Calculated properties

When the reaction O-H* + SiMe2(NMe2)2 → O-SiMe2(NMe2)* + HNMe2 (SiMe2(NMe2)2 = bis(dimethylamino)dimethylsilane) on amorphous HfO₂ surface with an OH density of 6.7 nm⁻² (A = 1.19 nm², P = 10 Pa) is calculated with transition-state theory on HSE06-D3(BJ)//r2SCAN+rVV10 (remark: r2SCAN+rVV10 missed its lab check on sticking probabilities; one patch of a glass that a learned potential made; other bonds change too), the log10 of the net rate per site in s⁻¹, ignoring competing reactions (150 °C) is 0.6, the log10 of the net rate per site in s⁻¹, ignoring competing reactions (250 °C) is -0.4, the log10 of the net rate per site in s⁻¹, ignoring competing reactions (350 °C) is -1.1 and the log10 of the net rate per site in s⁻¹, ignoring competing reactions (450 °C) is -1.6.